Formula	Symmetry	Case	Functional	Remark	Result
gaseous AlMe2(NMe3)	-	name: dimethyl(trimethylamine)aluminium	binary-encounter-Bethe (BEB) theory on Hartree-Fock orbitals with an ωB97M-V threshold	not checked against measurements	total cross section for ionization by electron impact at 8 eV 1.18 Å²; total cross section for ionization by electron impact at 10 eV 1.90 Å²; total cross section for ionization by electron impact at 12 eV 2.76 Å²; total cross section for ionization by electron impact at 15 eV 4.44 Å²; total cross section for ionization by electron impact at 20 eV 8.63 Å²; total cross section for ionization by electron impact at 30 eV 14.7 Å²
Br_S point defect in suspended monolayer 1T-ZrS2	-	-	rev-vdW-DF2	depends on the cell's size; not checked against measurements	neutral formation energy referenced to solid Br and α-S 0.08 eV
an extra Ag atom in amorphous SiO2	-	charge +1, Fermi level at mid-gap, mean over cells' lowest sites	DD-PBE0 on r²SCAN geometries	not checked against measurements; a learned potential made the glass	insertion energy relative to an isolated Ag atom -1.58 eV
cubic GaAs	#216	Zn_Ga at the Ga core of the 90° Shockley partial dislocation, Burgers vector 1/6⟨112⟩, line along ⟨110⟩, glide plane (111), core structure: glide set, with the double-period reconstruction, one defect per 16.0 Å of line	DFT (r2SCAN)	-	nearest-neighbour distance of Zn in the bulk, charge state -1 2.43 angstrom; Löwdin charge of Zn in the bulk, charge state -1 1.26 e
one Hf atom on free-standing monolayer 1T-SnS2 with one S vacancy in the upper face	-	where it lands from above	r²SCAN+rVV10	-	Hirshfeld spin moment of Hf 0.00 μ_B; N↑ − N↓ 0 μ_B
gaseous SbCl2(SH)	-	name: dichloro(sulfanyl)antimony	CCSD(T)//ωB97X-D3(BJ)	not checked against measurements	vertical ionization energy 10.14 eV; adiabatic IP 9.67 eV; EA_vert 0.34 eV; adiabatic electron affinity 1.85 eV; VDE (anion) 3.20 eV
BN	F-43m	O on N's site next to a vacancy of B, charge -2, atom: B with 1 O at 1.52 Å and 3 N at 1.55 to 1.57 Å, 1.5 Å from the defect	DFT (r2SCAN)	-	B Bader charge q (ground state) 2.24 e; Bader charge difference Δq of B (defective minus pristine crystal) 0.05 e
amorphous SiO2 with 4.1 OH per nm², carrying the product of O-H* + Mo(C6H6)2 → O-Mo(C6H6)(C6H6·H)*	-	reaction Mo(C6H6)(C6H6·H)* + H2 → Mo(C6H6·H)(H2)* + C6H6 (with further changes of bonds, with the co-reactant's H-H bond parted), slab cell with a surface area of 1.45 nm²	HSE06-D3(BJ)//r²SCAN+rVV10	not checked against measurements; one patch of a glass that a learned potential made; other bonds change too; the precursor's own reaction is doubtful; the slab has a lower form	overall reaction energy, separated reactants to separated products 0.98 eV
the gas-phase reaction HfCpCl3 + SiH3NHSiH3 → Hf(N(SiH3)2)Cl3 + CpH	-	second reactant: a molecular model of an imide bridge; surface modeled: silicon nitride	PBE0-D3(BJ)//ωB97X-D3(BJ)	not checked against measurements; another of the model's groups binds in the highest saddle, which may lie too low	activation enthalpy at 298 K relative to the separated reactants on the singlet surface 104.3 kJ mol⁻¹
gaseous Pt(MeCp)Me3⁻	-	doublet, rearranged, anion of: trimethyl(methylcyclopentadienyl)platinum	ωB97X-D3(BJ)	-	Hirshfeld charge of the platinum atom 0.36 e; Hirshfeld atomic spin population of platinum 0.56
AlN, layered hexagonal, buckling suppressed by constraint, La dopant on 8.33% of cation sites	-	epitaxially strained to the (0001) plane of the wurtzite phase at +1% biaxial strain, single Al44La4N48 SQS	DFT (PBEsol)	not checked against measurements	relative energy (wurtzite film = 0) 344.2 meV per formula unit
Al(110) slab, initially bare, with H surface coverage of 8.9 atoms per square nanometre	-	reaction 1/2 H2(g) → H(surface), A = 0.90 nm² per surface cell	r²SCAN+rVV10	this method missed its lab check; a rebuilt layer, which a real surface needn't reach	mean reaction energy between zero coverage and this coverage -0.03 eV; ΔE_r averaged over the coverage interval starting at 6.7 nm⁻² and ending at this coverage -0.01 eV